[r²SCAN] a-InGaZnO4 (low density, 5.24 g/cc), In atom (bonded to 5 O; to 6 O without the defect; 2.78 Å from the defect) at an O vacancy (charge 0; the missing O was bonded to 3 In and 1 Zn; nearest metals In at 1.5 Å, In at 2.0 Å, Zn at 2.8 Å, In at 2.8 Å and In at 3.3 Å) (remark: such values missed their lab check, which had only other elements; a learned potential made the glass): ¹¹⁵In nuclear quadrupole coupling constant (C_Q) = 279 MHz, quadrupole asymmetry parameter η = 0.40
[LAK on r²SCAN geometries] Ga-Zn-O in the amorphous phase (Ga:Zn at. ratio 2:1), O atom (bonded to 3 Ga at 1.78 to 1.93 Å), undefected host, quenched structure no. 1 (remark: such values missed their lab check; a learned potential made the glass): ¹⁷O NMR quadrupolar coupling parameter C_Q = 4.86 MHz
[PBEsol] ThCr2Si2-type SrPd2Sb2, cell and coordinates from the r²SCAN meta-GGA: average Fermi velocity = 8.03 ×10⁵ m/s
[HSE06] β-gallium sesquioxide in No. 12, pair made of substitutional fluorine on the oxygen site and substitutional lithium on the gallium site, minimum-energy configuration at every charge state (remark: the supercell may bias an open shell's anisotropy; not checked against measurements): formation energy change ΔE_form of the defect in charge state 0 for a -1.5% hydrostatic change in cell volume = 23 meV, formation energy change ΔE_form of the defect in charge state 0 for a +1.5% hydrostatic change in cell volume = -32 meV, strain-induced shift in formation energy under -2% in-plane biaxial strain on (001), charge state q = 0 = 62 meV, strain-induced shift in formation energy under +2% in-plane biaxial strain on (001), charge state q = 0 = -150 meV, change in defect formation energy at -1% strain under uniaxial stress along [100], charge state 0 = 29 meV, change in defect formation energy at +1% strain under uniaxial stress along [100], charge state 0 = -34 meV
[a collision-limit estimate on CCSD(T)//PBE0-D3(BJ)] gas-phase reaction Zr(MeCp)Et3 → Zr(MeCp)Et2 + Et (remark: not checked against measurements): upper limit of log10 k∞ (k∞ in s⁻¹) at 200 °C = -9.5, upper limit of log10 k∞ (k∞ in s⁻¹) at 300 °C = -4.4, upper limit of log10 k∞ (k∞ in s⁻¹) at 400 °C = -0.8
[ωB97M-V//ωB97X-D3(BJ)] the gas-phase dissociation Os(OH)2 → Os(OH) + OH (remark: not checked against measurements; a ground state's spin is unsure): BDE at 0 K = 4.35 eV
[PBEsol at r²SCAN's lattice] β-Si3N4 in P63/m, Hf on Si's site next to Si on N's site, charge +4, Cs symmetry, local vibrational mode: the 3rd highest of 4 found about its light atoms, mostly of atoms other than the defect's Si, in a phonon gap (remark: its lab check passed, but had no case like this; further local modes may be missing; may lie within the host's longitudinal optical band): mode frequency (harmonic) = 763 cm^-1
[HSE06 on r²SCAN geometries] amorphous In-Ga-Zn-O (In:Ga:Zn = 5:1:3), In atom (bonded to 6 O; 3.25 Å from the defect) at an O vacancy (charge +2; the missing O was bonded to 2 In and 1 Zn; nearest metals Zn at 2.2 Å, In at 2.3 Å, In at 2.7 Å, Zn at 3.2 Å and In at 3.3 Å) (remark: such values missed their lab check, which had only other elements; a learned potential made the glass): ¹¹⁵In nuclear quadrupole coupling constant (C_Q) = 92 MHz
[PBEsol (partly with r²SCAN force constants) + T-matrix and Boltzmann transport] boron nitride in No. 216, substitutional fluorine on the nitrogen site, neutral defects at 1e20 cm⁻³ (remark: the same calculation in r2SCAN missed its lab check; from a small supercell, whose images affect the defect strongly; rough, as a distortion around the defect is nearly unstable): relative lowering of the 300 K lattice thermal conductivity = 55 %, additional thermal resistivity at room temperature = 1.4 m K/kW
[r²SCAN on HSE06 geometries] quartz (silicon(IV) oxide) in No. 154, substitutional iron on the silicon site, charge -1, spin 5/2, about C2 symmetry, nucleus: O with 2 Si at 1.60 to 1.63 Å, 4.03 Å from the atom with the most spin, mean of 2 alike: ¹⁷O nuclear quadrupole coupling e²Qq/h = -4.88 MHz, net spin within the atom's Voronoi cell = 0.003 electrons
[a collision-limit estimate on CCSD(T)//PBE0-D3(BJ)] gas-phase reaction Mg(acac)2(NCMe) → Mg(acac)2 + MeCN, NCMe: acetonitrile, acac: acetylacetonato (remark: not checked against measurements): upper limit of log10 k∞ (k∞ in s⁻¹) at 200 °C = 12.9
[ωB97M(2)//PBE0-D3(BJ)] gas-phase reaction SiMe3(NHiPr) → SiMe3(NH2) + propene (remark: not checked against measurements): enthalpy of reaction at 298 K = 68.4 kJ mol⁻¹
[scalar-relativistic r²SCAN] isolated neutral N–Sr atom pair, spin treatment: unrestricted, state: lowest found: ⟨S^2⟩ at 0.15 Å separation = 3.75, ⟨S^2⟩ at 0.2 Å separation = 3.75, ⟨S^2⟩ at 0.25 Å separation = 3.76, ⟨S^2⟩ at 0.3 Å separation = 0.76, ⟨S^2⟩ at 0.35 Å separation = 0.76, ⟨S^2⟩ at 0.4 Å separation = 0.76
[r²SCAN-D4//PBE0-D3(BJ)] gas-phase reaction GaBr3 + H2S → GaBr2(SH) + HBr (remark: not checked against measurements; the saddle lies below the separated products; the barrier from the reactants' complex may be much higher): Δ‡H (one step, 298 K, from separated reactants) = 6.4 kJ mol⁻¹
[RPBE//rev-vdW-DF2] CH2NH2(ads) → CH2NH(ads) + H(ads) on the Co(0001) surface (remark: not checked against measurements): reaction energy at infinite separation of the adsorbed species = -0.12 eV
[ωB97M-V//ωB97X-D3(BJ)] the gas-phase dissociative ionization e⁻ + SnF4(NCMe) → SnF3(NCMe)⁺ + F + 2 e⁻, NCMe: acetonitrile (remark: not checked against measurements): thermodynamic threshold energy at 0 K = 12.13 eV